First-principles data

## Ca2GaSn [P2_1/m, monoclinic]
r²SCAN results
spectral reflectance R(λ) at 450 nm: 45 %
spectral reflectance R(λ) at 550 nm: 45 %
spectral reflectance R(λ) at 633 nm: 48 %
spectral reflectance R(λ) at 650 nm: 47 %

## La2CuSiN [P2_1/m, monoclinic]
r²SCAN results
abs. cross section per particle volume (small sphere in water, 400–700 nm): 15 μm²/μm³
abs. cross section per particle volume (small sphere in water, 700–1350 nm): 8.0 μm²/μm³

## C20H20S4Sn [I-4, tetragonal]
r²SCAN+rVV10 results
avg. Bader vol. (Sn): 18.1 Å³
avg. Bader vol. (C): 11.5 Å³
avg. Bader vol. (H): 6.7 Å³
avg. Bader vol. (S): 26.4 Å³

## CeOCl [P4/nmm, tetragonal]
r²SCAN+U shifted to the HSE06 gap results
direct absorption onset at α = 1 μm⁻¹: 3.68 eV
direct absorption onset at α = 10 μm⁻¹: 6.59 eV
direct absorption coefficient at 589 nm: 0.00 per μm

## CaAl2Te4 [P4/nbm, tetragonal]
r²SCAN+rVV10 results
me*: 0.29 m0

## Au2SiS3 [Cmc2_1, orthorhombic]
r²SCAN+rVV10 results
elastic constant C44: 43.8 GPa
elastic constant C55: 13.7 GPa
elastic constant C66: 4.8 GPa

## Ta2VTe6 [C2/m]
r²SCAN+rVV10 results
D(EF) with spin-orbit interaction: 0.27 per eV per atom

## NpCl3 [P6_3/m, hexagonal]
r²SCAN+rVV10 results
elastic constant C11: 58.3 GPa
elastic constant C12: 23.3 GPa
elastic constant C13: 35.7 GPa
elastic constant C33: 77.3 GPa
elastic constant C44: 32.7 GPa

## Li2PuN2 [P-3m1, trigonal]
HSE results
calculated bandgap energy: 0.64 eV

## FrRbVS3 [C2/m]
r²SCAN+rVV10 results
Rb 4p electron count per atom (filled states): 6.0
VBM-referenced center of mass of the occupied Rb 4p partial DOS: -11.17 eV
V 3d electron count per atom (filled states): 3.8
VBM-referenced center of mass of the occupied V 3d partial DOS: -2.67 eV
S 3p electron count per atom (filled states): 4.8
VBM-referenced center of mass of the occupied S 3p partial DOS: -2.79 eV

## C6H11ClNO2Rh [P-1, triclinic]
r²SCAN+rVV10 results
energy above hull (E_hull): 163 meV atom⁻¹
cohesive energy: 4.44 eV/atom
mass density: 1.94 g/cm3

## Sr8Rh3NbO16 [I-42m, tetragonal]
r²SCAN results
dNN(Nb–O): 1.93 Å
dNN(Rh–O): 1.97 Å
dNN(Sr–O): 2.43 Å